DFT results

## monoclinic Mo2TaS3Se3 (space group Cm)
r2SCAN+rVV10 results
electronic DOS in a window of about ±0.2 eV centered on the Fermi energy: 0.220 states/eV per atom

## Co4Ag3 (space group R-3m), +1.5% uniaxial strain along [11-20]
PET-OMat-S (machine-learned potential) results
average volume per atom: 14.0 Å^3/atom

## monoclinic C8H8N4O2 (space group P21/c), at 0.5 gigapascals
DD-RSH-CAM results
theoretical bandgap energy: 7.39 eV

## monoclinic Ni2VTi2Zr3 (space group C2)
DFT (r2SCAN) results
heat of formation: -0.05 eV/atom

## monoclinic In4Al2La3 (space group C2/m)
DFT (r2SCAN) results
electronic DOS in a window of about ±0.2 eV centered on the Fermi energy: 0.458 states/eV per atom
G_Hill: 34.64 GPa
Young's modulus (Voigt–Reuss–Hill average): 86.25 GPa
νH: 0.245
longitudinal wave speed cL in a polycrystal: 4.019 km/s
aggregate shear-wave velocity VS: 2.335 km/s

## stannite Cu2ZnSiTe4 (space group I-42m), -3% biaxial strain in the (110) plane
DFT (r2SCAN) results
remark: doubtful: the gap is so narrow that the bands may be crossed or inverted
theoretical lowest direct band-gap energy E_dir: 0.381 eV
observed: unstrained Cu2ZnSiTe4 (stannite, I-42m): band gap 1.47 eV (300 K, direct)

## rhombohedral BiLuMg2O6 (space group R3)
hybrid DFT (HSE06) results
conduction-band effective mass: 0.47 m_0

## rhombohedral HgLiSeH (space group R-3m)
TASK results
theoretical bandgap energy: 1.93 eV

## AgAlGeO4 (space group I-4), I-4 order with 33% unlike pairs
MACE-MPA-0 (machine-learned potential) results
heat of formation: -1.90 eV/atom

## hexagonal CuNiSr2 (space group P63/mmc)
DFT (PBEsol) results
theoretical bandgap energy: 0.00 eV

## MgHg2Te3 (space group Cc)
DFT (PBEsol) results
remark: doubtful: the gap is so narrow that the bands may be inverted
hole effective mass mh* harmonically averaged over directions: 0.073 m_0

## tetragonal BiCuAg (space group I4/mmm), in the unit cell of AgCuSn
SCAN results
electronic DOS in a window of about ±0.2 eV centered on the Fermi energy: 0.388 states/eV per atom

## trigonal Zn2Pb2SeTe3 (space group P3m1)
PBE0 results
theoretical bandgap energy: 1.81 eV

## Ba2AlO4 (space group I4/mmm)
hybrid DFT (HSE06) results
electronic DOS in a window of about ±0.2 eV centered on the Fermi energy: 0.611 states/eV per atom
G_Hill: 48.48 GPa
Young's modulus (Voigt–Reuss–Hill average): 124.2 GPa
C11: 150.5 GPa
C12: 88.49 GPa
C13: 55.81 GPa

## monoclinic Al7GaP2As6 (space group Pm), (100)-plane biaxial strain: +2%, cell clamped out of plane
GLLB-SC results
hole effective mass mh* harmonically averaged over directions: 0.313 m_0

## KSrHfNbO6 (space group F-43m)
DFT (r2SCAN) results
heat of formation: -3.29 eV/atom